Simulation summary

According to HSE06, the •Ge≡O3 defect near the GeO2/Ge(110) interface (2.0 Å into the amorphous GeO2 from interface 2) (remark: one site in one model; this method missed its lab check) has a thermodynamic transition level ε(0/-1) relative to the Ge valence band maximum of 0.58 eV.